{"formula": "tetragonal Ba2Rh3IrGe4", "sg": "P-4m2", "xc": "r²SCAN", "permittivity at 633 nm (ε1)": 0.64, "permittivity at 633 nm (ε2)": 14}
{"formula": "trigonal GeSb4Se4", "sg": "P-3m1", "xc": "r2SCAN+rVV10", "permittivity at 633 nm (ε1)": 21, "permittivity at 633 nm (ε2)": 39}
{"formula": "Li3SmSb2", "sg": "P-3m1", "xc": "r²SCAN", "permittivity at 633 nm (ε1)": 10, "permittivity at 633 nm (ε2)": 14}
{"formula": "Ba2Au4In2Ga", "sg": "I4/mmm", "xc": "r²SCAN", "permittivity at 633 nm (ε1)": -8.2, "permittivity at 633 nm (ε2)": 11}
{"formula": "NbIr2Zn", "sg": "I4/mmm", "xc": "r²SCAN", "permittivity at 633 nm (ε1)": 15, "permittivity at 633 nm (ε2)": 27}
{"formula": "orthorhombic La5As4S", "sg": "Immm", "xc": "r2SCAN+rVV10", "permittivity at 633 nm (ε1)": 9.1, "permittivity at 633 nm (ε2)": 7.4}
{"formula": "tetragonal TaPt6Ag", "sg": "P4/mmm", "xc": "r²SCAN", "permittivity at 633 nm (ε1)": 9.0, "permittivity at 633 nm (ε2)": 39}
{"formula": "hexagonal Sc2Ru12P7", "sg": "P-6", "xc": "r²SCAN", "permittivity at 633 nm (ε1)": 7.4, "permittivity at 633 nm (ε2)": 26}